Calculated properties

ωB97X-D3(BJ) gives gaseous TaF5(NH3) (name: amminepentafluorotantalum) a Hirshfeld charge on the Ta atom of 0.87 e, a least positive Hirshfeld charge on one F atom of -0.24 e, a most positive Hirshfeld charge on one F atom of -0.20 e and a Hirshfeld charge on the ammine ligand of 0.31 e.